First-principles data

| Compound | Space group | Case | Theory | Remark | Result |
|---|---|---|---|---|---|
| SnGa₆Ag | No. 38 | - | BEEF-vdW | - | calculated band gap 0.0 eV |
| TiPrGe | No. 129 | +1.6% equibiaxial strain in (100) | r2SCAN meta-GGA | - | calculated band gap 0.0 eV |
| ZnCu₂SiS₄ | No. 40 | - | MACE-MPA-0 (machine-learned potential) | - | Voigt–Reuss–Hill shear modulus 32.42 GPa; aggregate Young's modulus Y (VRH) 85.22 GPa; Poisson's ratio from the Hill-averaged bulk and shear moduli 0.314; polycrystalline P-wave velocity 5.519 km/s; vt (polycrystal) 2.873 km/s; θD from elastic constants 362.3 K |
| β-MoMgO₄ | No. 12 | uniaxial strain ∥ [100]: +4.5%, transverse dimensions constant | r2SCAN meta-GGA | - | conduction-band effective mass 3.40 m0 |
| ScHOSe | No. 11 | - | HSE06 hybrid DFT | doubtful: it includes the strain energy of another functional's geometry | E_f -2.0 eV atom⁻¹ |
| Cd3MgS2Se2 | Cmmm | +0.5% uniaxial strain along [010] | GGA-PBEsol | - | V/N 21 Å3/atom |
| Sn₈Au₂Ag₃Co | No. 6 | - | PET-OMat-S (machine-learned potential) | - | lowest q = 0 optical phonon frequency ν_opt (minus sign if imaginary) 23.04 cm-1 |
| SnSTe | No. 10 | - | rVV10 | - | E_f -0.3 eV atom⁻¹ |
| MgMnPd6 | I4mm | - | r2SCAN meta-GGA | - | magnetic moment per atom 0.7 μB per atom |
| Zn₅CdSe₂Te₄ | No. 156 | - | SCAN | - | harmonic average of the effective mass of holes over crystal directions 0.306 m0 |
| M'-type TaLuO₄ | - | -2% equibiaxial strain in (100) | r2SCAN meta-GGA | - | calculated band gap 4.5 eV |
| Mo₄W₂Nb | No. 12 | external pressure of 12 GPa | SOGGA | - | electronic density of states near the Fermi level (within about 0.2 eV) 0.476 states/eV per atom |
| SnHf₄S₉Se | No. 156 | - | HSE06+D3 | - | V/N 23 Å3/atom |
| SnS2 | - | sheet, +1.2% biaxial strain in its plane | HSE06@PBE | - | E_vac − E_CBM 5.0 eV |
| Si₂C₃ | No. 12 | - | Tersoff (force field) | doubtful: it relaxed to a cell whose proportions differ from the given one's by over 8% | V/N 10 Å3/atom |
| In6AlAs2P5 | Cm | - | SevenNet-0 (machine-learned potential) | - | E_f -0.3 eV atom⁻¹ |
| Mg3Ni3P4 | P-43m | - | MACE-MPA-0 (machine-learned potential) | without LO-TO splitting | highest-frequency Γ mode without LO–TO splitting 334 cm-1 |
| PtVTiSe₆ | No. 8 | - | HSE06+D3(BJ) | - | largest on-site spin moment 1.639 Bohr magnetons |
| Rh5Co | P-3m1 | -0.5% biaxial strain in the (0001) plane | GGA-PBEsol | - | V/N 13 Å3/atom |
| Zn2SnO4 | I-42d | at 2.5 GPa | SevenNet-l3i5 (machine-learned potential) | - | V/N 13 Å3/atom |
| Zr₂HfSiC₄ | No. 156 | - | GGA-PBEsol | - | E_f -0.1 eV atom⁻¹ |
| PtCoGeSi₃ | No. 160 | - | RPA@r²SCAN | - | E_f -0.3 eV atom⁻¹ |
| C₅H₅Cl₃Hf | No. 11 | external pressure of 1.5 GPa | r²SCAN+D3(BJ) | doubtful | harmonic average of the effective mass of holes over crystal directions 2.772 m0 |
| ordered Ga₁.₅Al₁.₅P₂N | No. 156 | - | PBEsol+SOC | - | V/N 17 Å3/atom |
| CuAg₂BaF₈ | No. 82 | - | DFT-LDA | - | magnetic moment per atom 0.1 μB per atom |
| Ni₇Co | No. 225 | -0.5% equibiaxial strain in (001) | GGA-PBEsol | - | electronic density of states near the Fermi level (within about 0.2 eV) 1.556 states/eV per atom; near-EF spin polarization -80.50 %; largest on-site spin moment 1.678 Bohr magnetons; elastic strain energy 0.514 meV atom⁻¹; half-trace of the in-plane stress tensor (compression negative) -1.532 GPa |
| BiLa₂Te | No. 67 | +0.75% equibiaxial strain in (001) | BEEF-vdW | - | electronic density of states near the Fermi level (within about 0.4 eV) 0.737 states/eV per atom |
| AlPt₂ | No. 51 | +3% equibiaxial strain in (001) | HSE12s | - | electronic density of states near the Fermi level (within about 0.4 eV) 0.195 states/eV per atom |
| ScCuSe₂ | No. 156 | - | HSE06 hybrid DFT | doubtful: it includes the strain energy of another functional's geometry | E_f -1.3 eV atom⁻¹ |
| AlTi₂C MAX phase | No. 194 | +4.5% biaxial strain parallel to (101̄0), zero out-of-plane strain | r2SCAN meta-GGA | - | mean nearest-neighbour (NN) spacing 2.336 angstrom; shortest bond length from C to its first coordination sphere 2.108 angstrom; maximum first-shell bond length around carbon 2.155 angstrom |
| Bi₄CoFe₄ | No. 87 | - | DFT-LDA | - | calculated band gap 0.0 eV |
| ScOBr | No. 59 | - | DSH | - | calculated minimum direct band gap 6.573 eV |